Computed values

1. NdY in R-3m: PBE (remark: not the ground state) electronic DOS in a window of about ±0.2 eV centered on the Fermi energy 3.602 states/eV per atom, spin polarisation of the electronic states near the Fermi level 60.47 %, largest atomic spin magnetic moment 3.282 μ_B
2. MnP-type palladium monosilicide (010) surface in Pnma, 5.2 Å thick film: PBE work function 4.58 eV
3. Li3Mg2 in P-1, V_Mg[0] center, 35-atom cell, Li-rich growth conditions: PBEsol (remark: doubtful: it includes the strain energy of another functional's geometry) defect formation enthalpy ΔH_f 0.67 eV
4. In2O3 (indium oxide) in Pbca, V_In[0] center (site 1 of 2), simulation box of 40 atoms: r2SCAN average outward movement of the atoms coordinating the defect site 0.191 Å, maximum host-atom displacement 0.407 Å
5. rhombohedral chromium(III) sulfide in R-3: r2SCAN unit cell dimension a 5.954 Å, c-axis lattice parameter 16.79 Å; vs experimental value: a = 5.939, c = 16.65 Å (rhombohedral)
6. Ta3B2 in P4/mbm: PBE E_form -0.67 eV/atom
7. ordered In0.5Sc0.5N in Cm, V_Sc[0] center (site 2 of 3), simulation box of 36 atoms: r2SCAN average outward movement of the atoms coordinating the defect site 0.239 Å, maximum host-atom displacement 0.300 Å
8. TiMo in Cmmm, (010) surface, 11.7 Å film: SevenNet-0 (machine-learned potential) surface energy σ 2.34 J m⁻²
9. rhombohedral barium titanate, V_Ba[0] center, 35-atom supercell, elemental reference states: PBEsol defect formation enthalpy ΔH_f 8.99 eV
10. ordered Cd0.5Zn0.5O in P-4m2, Zn_Cd[0] center, (001) biaxial strain ε = -2.4% (indexed on the ordered crystal's axes), 32 atoms per cell, elemental reference states: PBEsol defect formation enthalpy ΔH_f -0.89 eV
11. RuIr (110) surface in P4/mmm, 5.7 Å thick film: r2SCAN work function 5.18 eV
12. LiPt6Cd in P4/mmm, Ni_Cd center, on 1 of 4 sublattice sites: PBEsol energy of substitution 0.54 eV
13. ordered Sn0.25Si0.5Ge0.25 in R3m: PBE volume per atom 24.9 Å³/atom
14. pyrite-type platinum diphosphide (001) surface, 5.7 Å thick film: RPBE EA 4.75 eV
15. chalcopyrite ZnSiAs2 in I-42d, (110) surface, 4.0 Å film: PBE ionization energy 5.44 eV
16. alpha-NiS in P63/mmc, (11-20) surface, 6.8 Å film: PBE (remark: doubtful: it includes the strain energy of another functional's geometry) surface energy σ 0.08 J m⁻²
17. NaNO3 (sodium nitrate) in C2/c, Si_N center, on 1 of 6 sublattice sites: PBEsol unit cell dimension a 8.977 Å, lattice constant b 5.174 Å, c-axis lattice parameter 6.263 Å, average distance from the dopant site to its 3 nearest neighbors 1.575 Å, relative change in mean atomic volume 3.198 %
18. rock salt scandium nitride (001) surface in Fm-3m, 13.4 Å thick film: PBE electronic DOS in a window of about ±0.2 eV centered on the Fermi energy 0.014 states/eV per atom
19. MnP2SnS6 in C2, free-standing 2D crystal, N = 2 layers: LDA ionization energy 5.59 eV
20. Hf2TaNbWC5 in Cm: r2SCAN mean separation ⟨d⟩ between niobium and its 6 closest neighbors 2.258 Å, mean separation ⟨d⟩ between tungsten and its 6 closest neighbors 2.226 Å
21. rock-salt MgS in Fm-3m, (001) surface, 7.8 Å film: PBE surface energy σ 0.42 J m⁻²
22. Sr2ZrSnO6 in C2/m: PBE0@PBE theoretical bandgap energy 6.65 eV
23. Cs2SiCl6 in Fm-3m: r2SCAN (remark: doubtful) reciprocal of the direction-averaged inverse hole effective mass 2.360 m0
24. KLaZrTiO6 in I-4: MACE-MPA-0 (machine-learned potential) E_form -3.21 eV/atom